Computed values

DFT-HSE06 run on monoclinic Pt5Sn (C2/m), (1 0 0) surface plane, 8.3 Å film finished: computed band gap = 0.00 eV
DFT-r2SCAN run on orthorhombic O8Sn3Zr (Immm) finished: mean atomic volume = 12.4 Å^3/atom
r²SCAN-L run on orthorhombic CuHfInO4 (Pmc21), neutral hafnium monovacancy (V_Hf), 28-atom cell, from the pure elements (remark: doubtful: it includes the strain energy of another functional's geometry) finished: formation energy = 9.05 eV
rev-vdW-DF2 run on tetragonal Ge7Sn (P-4m2), neutral germanium monovacancy (V_Ge) (site 3 of 4), 32-atom cell, Ge-rich (remark: doubtful: it includes the strain energy of another functional's geometry) finished: formation energy = 1.70 eV
r²SCAN+rVV10 run on monoclinic As4In6NP (C2), iron at the indium position (Fe_In) (site 3 of 3), 1 in 24 (remark: doubtful: the moment doesn't fit the electron count, so bands are partly filled on this k-mesh) finished: computed highest occupied to lowest unoccupied eigenvalue gap = 0.000 eV
LAK run on cubic AlNbO4 (aluminum niobate) (F-43m), phosphorus at the oxygen position (P_O), 1 in 16 finished: total magnetic moment per cell = 1 μB
DFT-PBEsol run on monoclinic Ag2Au3In2 (C2/m) finished: average DOS within approximately ±0.2 eV of the Fermi level = 0.273 states/eV per atom
DFT-HSE06 run on monoclinic GaInSTe (Pm), neutral sulfur monovacancy (V_S) (next to 1 Ga and 2 In), 32-atom cell finished: computed largest spacing between adjacent energy levels near the Fermi level = 0.853 eV, computed highest occupied to lowest unoccupied eigenvalue gap = 0.853 eV